DFT results

Neutral H_i in gallium phosphide (space group R-3m, rhombohedral) (supercell size: 28 atoms, chemical potential limit: Ga-rich) was studied in DFT (LDA) (remark: doubtful: it includes the strain energy of another functional's geometry), where its defect formation enthalpy ΔH_f equals 0.85 eV. PPbSY (space group P4/mmm, tetragonal) was studied in DFT-PBEsol, where its volume equals 23.7 Å3/atom. Within DFT-PBEsol, a (11-20)-oriented surface of pilsenite (Bi4Te3) (space group R-3m, rhombohedral) (d_slab = 11.1 Å) is found to have a mean nearest-neighbor separation of 3.008 Å, a slab thickness between the outermost nuclei of 8.773 Å and a smallest interatomic separation of 2.939 Å. Within DFT-PBEsol, a (100)-oriented surface of Al5CoNi2Rh2 (space group C2/m, monoclinic) (d_slab = 11.7 Å) is found to have a mean density of states in a window of roughly ±0.2 eV centred on E_F of 0.465 states/eV per atom. A (010)-oriented surface of Cd2MgTe3 (space group Imm2, orthorhombic) (d_slab = 6.9 Å) was studied in PBE+D3, where its ionization energy equals 5.50 eV. A (10-10)-oriented surface of Cu2GaInO4 (space group P-3m1, trigonal) (d_slab = 13.6 Å) was studied in DFT-PBEsol, where its γ_surf equals 0.58 J/m². Within DFT-PBEsol, the (010) surface of AlH3 (space group Pnnm) (3.7 Å film) is found to have a slab thickness between the outermost nuclei of 2.401 Å and a smallest interatomic separation of 1.596 Å. A (0001) film of Si3N4 (about 7 Å thick, with Sb for the outermost N) was studied in HSE06@PBE, where its calculated energy gap equals 2.35 eV.